Simulation summary

r²SCAN+rVV10 run on α-Al2O3(0001) (hydroxylated, bridging OH: 15.3 nm⁻²), band of the O-H stretch of hydrogen-bonded OH bonded to two Al (the lower in wavenumber of 2 such; one mode per cell) at the reacting site after the step O-H* + SiMe3(NMe2) → O-SiMe3* + HNMe2, 1.4 nm² cell (remark: such values missed their lab check in r2SCAN+rVV10; the product may have lower forms; rough for a hydrogen-bonded group) finished: anharmonic frequency (Morse estimate) = 3499 1/cm
DFT-HSE06 run on monoclinic HfO2 (P2_1/c), point defect Cu_Hf, charge 0, spin 1/2, about C1 symmetry, nucleus: O with 1 Cu at 1.86 Å and 2 Hf at 2.13 to 2.17 Å, 2.77 Å from the atom with the most spin (remark: a lower, rearranged state exists) finished: spin-up minus spin-down p occupation in the atom's PAW sphere = 0.022 electrons